- rutile SnO2: PET-MAD-S 1.6 (machine-learned potential) (remark: without LO-TO splitting) highest optical phonon frequency at Γ 760 cm^-1 [observed: highest zone-centre phonon 777 cm⁻¹ (rutile, single crystal, B2g mode)]
- InAlSn4N2 (P-6m2): SevenNet-0 (machine-learned potential) (remark: without LO-TO splitting) highest optical phonon frequency at Γ 418 cm^-1
- hcp Mg (P63/mmc): MEAM (force field) (remark: without LO-TO splitting) highest optical phonon frequency at Γ 248 cm^-1 [observed: highest zone-centre phonon 7.23 THz (hcp, 290 K, Γ3+ mode, from force-constant fit to measured phonon data)]
- PbCdS2 (lead cadmium sulfide) (Cm): PBE volume 23.8 Å³/atom
- cubic SnTiO3 (Pm-3m), on the lattice of PbTiO3: HSE06 theoretical direct gap Eg,dir 2.086 eV
- ZrSnSe4 (zirconium tin selenide), two-dimensional (2D) nanosheet, +1% uniaxial strain along the shortest lattice vector: PBEsol work function Φ 5.86 eV
- ordered W0.375Mo0.625N (P-3m1): CHGNet 0.3.0 (machine-learned potential) volume 10.3 Å³/atom
- intermetallic ErFe8Al4 (I4/mmm): PBE cell parameter a 8.468 Å, c lattice constant 4.935 Å